Computed values

* Ti4Cu3Ag3 (space group Amm2): r2SCAN+D3(BJ)-ATM (remark: not the ground state; doubtful: it includes the strain energy of another functional's geometry) energy of mixing ΔE_mix (reference states: Ti2Cu3 and Ti2Ag3, both in space group I4/mmm) 64.91 meV per atom